We ran vdW-DF2 on NiCoFe2Mn (space group No. 42) (+1% [010] uniaxial strain) and found that its density of states within about 0.2 eV of the Fermi level is 1.249 states/eV per atom, its spin polarisation near the Fermi level is -2.45 % and its largest spin moment on one atom is 2.099 μB.
We ran PBEsol on Al2Co3 (space group No. 166) and found that its energy of formation is -0.27 eV per atom.
We ran PBEsol on CuBiBaSe3 (space group No. 63) (cell parameters taken from BaBiCuTe3) (remark: doubtful) and found that its hole mass (harmonic mean over directions) is 1.861 m_e.
When W2Cd3N6 (space group No. 139) is calculated with PET-MAD-S 1.6 (machine-learned potential), the lowest optical phonon at the zone centre (negative if imaginary) is -182.6 cm⁻¹.
When ordered CuS0.5Te0.5 (space group No. 160) (under an applied pressure of 3 GPa) is calculated with MS1, the density of states within about 0.4 eV of the Fermi level is 0.672 states/eV per atom.
When AuAgNa2S2 (space group No. 187) is calculated with r²SCAN, the density is 5.583 g/cm³, the mean distance to the nearest neighbour is 2.690 Å, the lattice constant a is 4.272 Å, the lattice constant c is 7.808 Å and the mean distance from the S site to its 3 nearest neighbours is 2.466 Å.
We ran PBEsol on SnCdCu2Se4 (space group No. 25) and found that its energy of formation is -0.31 eV per atom.
We ran PET-OMat-S (machine-learned potential) on SnRb2SeTe (space group No. 11) and found that its bulk modulus is 11 GPa.
When SiTe2 (space group No. 205) is calculated with LDA, the density of states within about 0.4 eV of the Fermi level is 0.576 states/eV per atom.
We ran B3LYP on AuAg3O6 (space group No. 1) and found that its computed band gap is 2.03 eV.
When NiY5Se4 (space group No. 87) is calculated with MACE-MPA-0 (machine-learned potential), the energy of formation is -1.51 eV per atom.
When Y3ScO6 (space group R-3) is calculated with HSE06, the volume is 14.0 Å³ per atom.